Simulation summary

Calculations on the reaction O-Mn(EtCp)* + H2O → O-Mn(OH)* + EtCpH (co-reactant's ligand exchange; following O-H* + Mn(EtCp)2 → O-Mn(EtCp)* + EtCpH; the grafted Mn is bonded to one O and one OH of the surface) on α-cristobalite SiO2(101) with 4.9 single silanols per nm² (1.63 nm² cell) with RPBE//r2SCAN+rVV10 (remark: r2SCAN+rVV10 missed its lab check on barriers) yield a ΔE‡ (from the adsorbed state) of 0.36 eV, a transition-state energy relative to the separated reactants of 0.17 eV, a reverse barrier height with respect to the products in their adsorbed state of 0.57 eV and a maximum uphill energy along the full pathway through desorption, from any state to any later one of 0.36 eV.
With ωB97M-V//r2SCAN+rVV10, we obtain for the reaction OH* + AcOH → OAc* + H2O (surface group's replacement) on hydroxylated bixbyite In2O3(111) surface with a bridging OH density of 3.4 nm⁻² (1.78 nm² simulation cell) (remark: not checked against measurements; no saddle was found; the barrier from the intact adsorbed state is unknown; the product isn't quite the equation's) a maximum uphill energy along the full pathway through desorption, from any state to any later one of 0.75 eV.
With HSE06 hybrid DFT, we obtain for a nearest-neighbor Si_N–Ti_Si pair in β-Si3N4 (charge +3, spin 1, on the N site with 3 Si at a mean 1.74 Å, about Cs symmetry, nucleus: Ti with 6 N at 2.47 to 2.61 Å and 3 Si at 2.71 to 2.80 Å, part of the defect and with the most spin) (remark: not checked against measurements) a ⁴⁷Ti QCC of 20.7 MHz and a η_EFG of 0.64.
Calculations on oxidation of the Si-C bond of Si(OSiH3)2(OH)-CH3 (model cluster, low-k organosilicate) by aqueous HO2⁻ (stepwise oxidation mechanism, 3 additional explicit waters, etchant concentration 1 mol/L) with ωB97M-V/SMD//B3LYP-D4 (remark: this method missed its lab check; probably too high, as this functional overestimates saddles with a long O-O bond) yield an effective activation Gibbs energy at 25 °C (maximum rise above the lowest preceding minimum, reactants included) of 131.2 kJ/mol, a decadic logarithm of the Eyring–Polanyi rate per bond in s⁻¹ at 25 °C with etchant at 1 mol dm⁻³ of -10.2 and a dilute-limit log k at 25 °C (k = second-order Eyring rate constant per bond in M⁻¹ s⁻¹) of -9.0.
Calculations on a nearest-neighbor Mg_Al–V_O pair in rhombohedral LaAlO3 (space group R-3c) (charge -1, atom: Mg with 5 O at 1.98 to 2.01 Å, part of the defect) with r2SCAN meta-GGA (remark: the vacancy's electrons may be shared out unevenly) yield a net Bader charge on Mg in the ground state of 1.63 e.
Calculations on the step in which adsorbed Al(C2H5)3 and adsorbed RuCl2(CO)3 react to give adsorbed Al(C2H5)3Cl and adsorbed RuCl(CO)3 on Al/Ru-terminated RuAl(110) with RPBE//rev-vdW-DF2 (remark: the barrier may be too low, as DFT didn't follow the whole path) yield an Ea relative to separately adsorbed reactants of 0.95 eV.
Calculations on a nearest-neighbor Si_Hf–O_i pair in HfZrO4 (space group Pc) (polar orthorhombic phase, Hf and Zr in alternate (001) planes, charge -2, at a 3-fold site of O, C1 symmetry, local vibrational mode: the 3rd highest of 3 found about its light atoms, mostly of atoms other than the defect's O and Si) with RPBE at r2SCAN's lattice (remark: its lab check passed, but had no case like this; may lie within the host's longitudinal optical band) yield a harmonic vibrational wavenumber of 807 1/cm.
With ωB97M-V/C-PCM//B3LYP-D4, we obtain for cleavage of the Si–C bond in Si(OH)3-CH3, a molecular model of low-k organosilicate glass, by the OH⁻ ion in water (no added explicit waters, c(etchant) = 1 mol dm⁻³, via an associative pathway) (remark: this method missed its lab check; B3LYP-D4 and ωB97M-V disagree, so the saddle may be misplaced; with so few waters the barrier may be far off) an effective activation Gibbs energy at 25 °C (maximum rise above the lowest preceding minimum, reactants included) of 99.7 kJ/mol and a decadic logarithm of the Eyring–Polanyi rate per bond in s⁻¹ at 25 °C with etchant at 1 mol dm⁻³ of -4.7.
With LAK on r2SCAN geometries, we obtain for an H atom (of a hydroxyl; nearest O at 0.981 and 1.99 Å; its O has In at 2.19 Å (which has 6 O), In at 2.23 Å (6 O), Ga at 2.24 Å (6 O)) at interstitial H (charge -1; as a hydroxyl; nearest metals Ga at 2.6 Å, In at 2.7 Å, In at 2.7 Å, In at 2.8 Å and Ga at 3.0 Å) in a-In-Ga-O (cation ratio In:Ga = 2:1) (remark: such values missed their lab check, which had only other elements; a learned potential made the glass; it may ionize in a larger cell; metals trap two of the electrons, and in HSE06 such forms are almost never as stable as charge +1) a ²H quadrupole coupling constant C_Q of 0.248 MHz and a quadrupolar asymmetry of 0.04.
Calculations on a C atom (in C6H5CoO; bonded to H, 2 C and Co; one of 5 alike) of the adsorbed product of the step CoCp(CO)2 → Co(C5H5)(CO)* + CO* on pristine Cu(111) (surface coverage 1.14 nm⁻²) with RPBE ΔSCF on r2SCAN+rVV10 geometries (remark: not checked against measurements; not fully relaxed in its magnetic state; the product may have lower forms) yield a core-level C 1s binding-energy shift (relative to C bonded to H, 2 C and Co in gaseous CoCp(CO)2, after adding the adsorbate-free surface's work function) of -1.89 eV.
With HSE06 hybrid DFT, we obtain for a nearest-neighbor Bi_Si–S_Si pair in c-Si (most stable geometry for each charge state) a relaxation volume of the defect with charge +1, electron chemical potential at the VBM of 12.7 Å³, an Ω_rel for q = +1 with EF at the conduction-band minimum of 9.9 Å³, a sensitivity of the defect formation energy to biaxial tensile strain in the (001) plane, charge state +1, electron chemical potential at the VBM of -98 meV/%, a minimum ∂E_form/∂ε over orientations, uniaxial tension along [110] with lateral relaxation, charge state +1, Fermi level at Ev of -90 meV/% and a strain coefficient of the formation energy (tension positive) for uniaxial loading along [110] with free lateral relaxation, most positive over orientations, charge +1, Fermi level at EV of -2 meV/%.
With r2SCAN meta-GGA, we obtain for an O atom (bonded to 2 Ga and 1 Zn at 1.81 to 1.95 Å) in a-Ga-Zn-O (cation ratio Ga:Zn = 1:1) (sample 8, generated by quenching, no defect introduced) (remark: such values missed their lab check; a learned potential made the glass) an electric quadrupole coupling constant C_Q of the O-17 nucleus of 5.75 MHz and a quadrupolar asymmetry of 0.06.
Calculations on dissociation of adsorbed Si2H6 into 2 SiH3* on Si-terminated tetragonal MoSi2(112) precovered with 6.5 Br atoms nm⁻² (periodic surface cell of 1.24 square nanometres) with optB88-vdW//rev-vdW-DF2 (remark: the same calculation in rev-vdW-DF2 missed its lab check on clean surfaces' barriers; the surface itself rearranges; the layer has a lower arrangement that the search missed; DFT didn't follow the whole path) yield an Ea from the adsorbed reactant of 1.84 eV.
With PBEsol ΔSCF on r2SCAN geometries, we obtain for a nearest-neighbor Cd_Ga–H_i pair in hexagonal GaN (charge 0, atom: N with 1 H at 1.03 Å, 3 Ga at 1.99 to 2.00 Å and 1 Cd at 2.36 Å, 1.0 Å from the defect) (remark: such values missed their lab check) a N 1s core-electron binding energy shift (ΔCEBE) relative to the pristine lattice of 0.80 eV.
Calculations on a Ga atom (bonded to 4 O; 3.90 Å from the defect) at interstitial H (charge -1; as a hydroxyl; nearest metals Ga at 2.6 Å, Ga at 2.6 Å, In at 2.6 Å, Ga at 2.6 Å and In at 2.7 Å) in amorphous indium gallium zinc oxide with an atomic ratio of In:Ga:Zn = 3:2:1 with LAK on r2SCAN geometries (remark: such values missed their lab check; a learned potential made the glass; it may ionize in a larger cell; metals trap two of the electrons, and in HSE06 such forms are almost never as stable as charge +1) yield a ⁷¹Ga NMR quadrupolar coupling parameter C_Q of -17.5 MHz.
With r2SCAN meta-GGA, we obtain for the Be_i defect in TiTaN2 (space group I41/amd) (chemically ordered alloy) (remark: not checked against measurements) a solution energy of Be relative to bulk Be of 3.63 eV.
With HSE06 hybrid DFT, we obtain for H_i in a-In-Sn-O (In:Sn = 1:1) (remark: a learned potential made the glass; not checked against measurements; leaves out levels buried in the valence band; some of its traps are shallow in r2SCAN, and may ionise in a larger cell) a standard deviation over sites of the occupied Kohn-Sham defect level, charge -1, hydroxyl beside two trapped electrons of 0.31 eV.
Calculations on the reaction Ti* + 4 Htfac(g) → Ti vacancy holding 4 H + Ti(tfac)4(g) (tfac = trifluoroacetylacetonate) at a top Ti atom (originally bonded to 5 O) on bare anatase TiO2(101) (in-plane supercell area: 1.55 nm2) with rev-vdW-DF2//r2SCAN+rVV10 (remark: r2SCAN+rVV10 missed its lab check on which materials etch) yield an energy of the overall reaction per atom removed of -0.82 eV.
Calculations on Y/Mo co-doped tetragonal HfO2 (P42/nmc) with 6.25% Y and 3.12% Mo on the cation sites (zero pressure, one Hf29Y2MoO64 SQS) with r2SCAN+rVV10 (remark: not checked against measurements) yield a pseudocubic lattice parameter, shortest axis of 5.065 Å, an intermediate pseudocubic lattice parameter of 5.082 Å and a longest pseudocubic lattice parameter of 5.175 Å.
Calculations on Ta on Hf's site next to Y on Hf's site in HfO2 (space group Pca21) (charge -1, spin 1/2, about C1 symmetry, nucleus: Y with 7 O at 2.19 to 2.35 Å, part of the defect, 3.7 Å from the atom with the most spin) with HSE06 hybrid DFT (remark: hardly checked against measurements for such a metal; the electron may be partly the host's own; the isotropic part lacks core polarization) yield a ⁸⁹Y principal hyperfine coupling constant (smallest in magnitude) of -0.06 MHz, a ⁸⁹Y principal hyperfine coupling constant (intermediate in magnitude) of -0.11 MHz and a largest-magnitude principal component of A(⁸⁹Y) of -0.36 MHz.
Calculations on NaCl (space group Fm-3m) (in shear on (001) along [110], other stresses relaxed) with DFT (PBEsol) (remark: not checked against measurements) yield an engineering shear strain γ at the ideal shear strength of 31.5 %.
Calculations on the Er_Y defect in trigonal YOF with r2SCAN with HSE06 band edges (remark: a charge may not be stable; the carriers may be the host's own; the host's gap may be too narrow; the carriers probably lie mostly on the host's atoms; 4f levels left out) yield a (-/2-) thermodynamic transition level above the valence band edge of 6.35 eV and a (-/2-) thermodynamic transition level below the conduction band edge of 0.29 eV.
Calculations on a Ga atom (neighbours O at 1.89, 1.92, 1.96 and 2.01 Å; H at 1.67 Å; nearest metal In at 3.13 Å; 1.67 Å from the defect) at interstitial H (charge -1; as H on metal; nearest metals Ga at 1.7 Å, In at 1.9 Å, Ga at 2.8 Å, Ga at 3.0 Å and Ga at 3.0 Å) in amorphous In-Ga-Zn oxide (In:Ga:Zn = 2:3:1) with HSE06 on r2SCAN geometries (remark: such values missed their lab check; a learned potential made the glass; usually not the lowest form at this charge) yield a ⁷¹Ga NMR quadrupolar coupling parameter C_Q of -21.8 MHz and a quadrupolar asymmetry of 0.37.
Calculations on C on O's site in rutile SnO2 (space group P42/mnm) (net spin 0 μB at charge +4 and 1 μB at charge +3, in a metastable form at charge +4 and +3) with HSE06 + one-dimensional multiphonon theory (remark: it has rearranged away from the named sites; one charge is never the lowest (negative U); the same atoms are lower as another defect; from an extrapolated curve; such values missed their lab check badly, and real capture can be far faster) yield a σn(T = 300 K) for direct multiphonon capture of an electron at a defect of charge +4 of 6.3e-14 cm², a σn(T = 150 K) for direct multiphonon capture of an electron at a defect of charge +4 of 1.2e-13 cm², a σn(T = 450 K) for direct multiphonon capture of an electron at a defect of charge +4 of 4.3e-14 cm², a direct multiphonon rate coefficient for electron capture at T = 300 K into the defect with initial charge q = +4 of 1.5e-06 cm³/s and a local Arrhenius activation energy of the electron-capture cross-section σn at about 300 K, trap charge +4 before capture of -0.02 eV.
Calculations on the [Sn(C6H5O7)(OH)3]²⁻ + 2 H⁺ + 2 e⁻ ⇌ [Sn(C6H4O7)(H2O)]²⁻ + 2 H2O couple in water (ligand, in any protonation state: citrate) with r2SCAN-D4/SMD//B3LYP-D4 with no outer waters (remark: the same calculation in ωB97M-V/SMD missed its lab check; the method's mean absolute error on like measurements is 0.26 V) yield a standard redox potential (vs. SHE) of 0.02 V.
Calculations on an ordered monolayer of the phosphonic acid C12H11O3P (R-PO(OH)2 → RPO3H* + H*, R = biphenyl-4-yl, H* on a surface anion) on clean (-111) surface of monoclinic ZrO2 (molecular coverage 2.25 nm⁻², 1 per periodic cell) with BEEF-vdW on rev-vdW-DF2 geometries (remark: this kind of calculation missed its lab check; such changes were mostly too negative; protons moved, so the layer isn't quite the equation's product) yield a work function change upon coating (vacuum level shift, no band bending) of -1.16 eV.
Calculations on Be diffusion by exchange with a vacancy in MoC (space group P-6m2) (Mo-substitutional, in a pair with V_Mo, rich limits at Δμi = 0 or zero vacancy formation energy, whichever is reached first, without other compounds) with r2SCAN meta-GGA (remark: this method missed its lab check; diffusion in real samples may be far faster) yield an activation energy for diffusion including vacancy formation in the molybdenum-rich limit of 7.95 eV and an activation energy for diffusion including vacancy formation in the carbon-rich limit of 7.53 eV.
Calculations on an O atom (bonded to 2 In and 2 Zn; 2.75 Å from the defect) at an O vacancy holding one H (charge +1; as H on metal; the missing O was bonded to 2 In and 2 Zn; nearest metals In at 1.9 Å, Zn at 2.0 Å, Zn at 2.4 Å, In at 2.6 Å and Ga at 3.5 Å) in amorphous In-Ga-Zn oxide (In:Ga:Zn = 5:1:3) with r2SCAN meta-GGA (remark: not checked against measurements; a learned potential made the glass; without the cell's charged background, about 0.2 eV higher per unit of positive charge; with the core hole its sign may differ) yield an initial-state O 1s binding energy relative to the average for oxygen in the defect-free film of 0.10 eV and an O 1s binding energy shift in the initial-state approximation, relative to the same atom without the defect of -0.33 eV.
With rev-vdW-DF2, we obtain for Al(N(CH3)2)2 adsorbed on Al/Rh-terminated RhAl(110) precovered with 11.9 Al per nm² (1.01 nm² cell) a Δφ on adsorption of -1.33 eV and a maximum harmonic vibrational wavenumber of the adsorbate of 2991 1/cm.
Calculations on an ordered monolayer of the carboxylic acid C11H5F17O2 (R-COOH → RCOO* + ½ H2, R = 1H,1H,2H,2H-perfluorodecyl) on pristine Ni(111) with optB88-vdW on rev-vdW-DF2 geometries (remark: not checked against measurements; a small difference, which magnifies errors) yield a reaction energy per additional molecule as coverage goes from 2.40 to 2.75 nm⁻² (negative if favourable) of -1.1 eV and a reaction energy per additional molecule as coverage goes from 2.75 to 3.21 nm⁻² (negative if favourable) of -3.1 eV.
With HSE06 on r2SCAN+rVV10 geometries, we obtain for zinc-blende-type GaN alloyed with Sr and Hf at cation fractions of 12.5% and 12.5%, respectively (zero pressure, one Ga36Sr6Hf6N48 SQS) (remark: this method missed its lab check) a theoretical band gap (counting any defect levels) of 2.08 eV.
Calculations on an O atom (bonded to 2 In and 1 Ga; 3.05 Å from the defect) at interstitial H (charge -1; as a hydroxyl; nearest metals Ga at 2.5 Å, Ga at 2.6 Å, In at 2.9 Å, In at 3.1 Å and Ga at 3.3 Å) in amorphous In-Ga oxide (In:Ga = 1:2) with r2SCAN meta-GGA (remark: not checked against measurements; a learned potential made the glass; it may ionize in a larger cell; metals trap two of the electrons, and in HSE06 such forms are almost never as stable as charge +1; without the cell's charged background, about 0.2 eV higher per unit of positive charge; with the core hole its sign may differ) yield an initial-state O 1s binding energy relative to the average for oxygen in the defect-free film of -0.34 eV and an O 1s binding energy shift in the initial-state approximation, relative to the same atom without the defect of 0.13 eV.